| formula | space group | method | remark | ΔH_mix relative to CaYCo2Ge2 (P-3m1) and CaLuCo2Ge2 (P-3m1) [meV per atom] |
|---|---|---|---|---|
| monoclinic Ca2YLuCo4Ge4 | C2/m | PBEsol | doubtful: the cell and its end members may not have kept one structure | 5.273 |